DFT results

According to r2SCAN, ZrRbCl5 (C2/m, No. 12) has a high-frequency dielectric constant of 3.23.

At the r2SCAN level, WKRbO4 (C2/m, No. 12) shows a high-frequency dielectric constant of 2.56, a minimum optical phonon frequency at q = 0 of 19 1/cm and a top of the phonon spectrum at Γ with the LO–TO correction applied of 940 1/cm.

At the r2SCAN level, CdBi3O5I (P21, No. 4) shows a high-frequency dielectric constant of 5.41.

According to r2SCAN, LaBN2 (P-6, No. 174) has a high-frequency dielectric constant of 5.74, a minimum optical phonon frequency at q = 0 of 38 1/cm, a top of the phonon spectrum at Γ with the LO–TO correction applied of 1305 1/cm and a mean infrared-active phonon frequency of 176 1/cm.

According to PBEsol, double perovskite barium indium niobate has a high-frequency dielectric constant of 4.96, a minimum optical phonon frequency at q = 0 of -37 1/cm and a top of the phonon spectrum at Γ with the LO–TO correction applied of 793 1/cm.

According to r2SCAN, K3TcO2C4N4 (P-1, No. 2) has a high-frequency dielectric constant of 2.54.

According to r2SCAN, red lead (Pb3O4) has a high-frequency dielectric constant of 5.26, a minimum optical phonon frequency at q = 0 of 33 1/cm and a top of the phonon spectrum at Γ with the LO–TO correction applied of 561 1/cm.

According to r2SCAN, PtNa2S2 (Cmc21, No. 36) has a high-frequency dielectric constant of 5.70, a minimum optical phonon frequency at q = 0 of 29 1/cm and a top of the phonon spectrum at Γ with the LO–TO correction applied of 357 1/cm.

According to r2SCAN, CaLiBr3 (Imm2, No. 44) has a high-frequency dielectric constant of 3.01, a minimum optical phonon frequency at q = 0 of 54 1/cm, a top of the phonon spectrum at Γ with the LO–TO correction applied of 281 1/cm and a mean infrared-active phonon frequency of 78 1/cm.

At the r2SCAN level, NaScS2O8 (P3, No. 143) shows a high-frequency dielectric constant of 2.40.

At the r2SCAN level, LuBF6 (P-4m2, No. 115) shows a high-frequency dielectric constant of 1.95, a minimum optical phonon frequency at q = 0 of -138 1/cm and a top of the phonon spectrum at Γ with the LO–TO correction applied of 1298 1/cm.

According to r2SCAN, Pb2SrNa2Te4 (R-3m, No. 166) has a high-frequency dielectric constant of 8.20, a minimum optical phonon frequency at q = 0 of 27 1/cm, a top of the phonon spectrum at Γ with the LO–TO correction applied of 183 1/cm and a mean infrared-active phonon frequency of 47 1/cm.

According to r2SCAN, CaMgAsH (P3m1) has a high-frequency dielectric constant of 6.97, a minimum optical phonon frequency at q = 0 of 134 1/cm, a top of the phonon spectrum at Γ with the LO–TO correction applied of 1244 1/cm and a mean infrared-active phonon frequency of 159 1/cm.

According to HSE06, AuKS (Cmcm, No. 63) has a high-frequency dielectric constant of 3.95, a minimum optical phonon frequency at q = 0 of 32 1/cm and a top of the phonon spectrum at Γ with the LO–TO correction applied of 359 1/cm.

At the r2SCAN level, TiAc2O5 (Pnma, No. 62) shows a high-frequency dielectric constant of 4.06, a minimum optical phonon frequency at q = 0 of -183 1/cm and a top of the phonon spectrum at Γ with the LO–TO correction applied of 830 1/cm.

According to r2SCAN, K2CsOI (P4/mmm, No. 123) has a high-frequency dielectric constant of 3.09.